DFT results

We ran r2SCAN+rVV10 on rhombohedral BiFeO3 (R3c) and found that its me* is 3.10 m_0.